First-principles data

Task: estimate the LAK on r2SCAN geometries result for a Zn atom (bonded to 5 O; 3.13 Å from the defect) at an O vacancy holding one H (charge -1; as H on metal; the missing O was bonded to 1 In and 2 Zn; nearest metals Zn at 1.9 Å, In at 2.2 Å, Zn at 2.4 Å, Ga at 3.0 Å and Zn at 3.5 Å) in am-InGaZnO$_{4}$ (remark: such values missed their lab check; a learned potential made the glass; metals trap two of the electrons, and in HSE06 such forms are almost never as stable as charge +1).
Answer: ⁶⁷Zn quadrupole coupling constant (C_Q) -28.0 MHz